Q: What does r2SCAN+rVV10 give for AlCl3 adsorbed on Cu(100), with half a layer of Cl in fourfold hollows (c(2×2)) (coverage 0.99 per nm², intact)?
A: The deformation energy of the surface is 0.06 eV, the deformation energy of the adsorbate is 0.20 eV, the interaction energy of the deformed adsorbate and surface is -0.96 eV, the nonlocal dispersion term of the adsorption energy is -0.32 eV, the zero-point energy change on adsorption is 0.02 eV and the highest harmonic wavenumber of the adsorbate is 581 cm-1.